We ran HSE06 hybrid DFT on ordered Ta$_{0.5}$Nb$_{0.5}$As (Pc, No. 7) and found that its volume per atom is 17 Å³/atom.
We ran DFT (PBEsol) on CeLiGe (P6$_{3}$/mmc, No. 194) and found that its formation energy is -0.5 eV/atom.
When PdIr$_{7}$Si$_{4}$ (I$\bar{4}$2m, No. 121) is calculated with DFT (PBEsol) (remark: without LO-TO splitting), the maximum zone-center phonon frequency (no LO-TO splitting) is 403 cm⁻¹.
When YHfTaO$_{6}$ (P4$_{2}$nm, No. 102) is calculated with MACE-MPA-0+D3(BJ) (machine-learned potential), the stiffness matrix element C44 is 73.75 GPa, the polycrystalline Poisson's ratio ν (Hill average) is 0.315, the polycrystalline longitudinal elastic wave velocity v$_{l}$ is 6.335 km/s, the polycrystalline transverse sound velocity is 3.292 km/s and the Debye temperature from elastic constants is 465.8 K.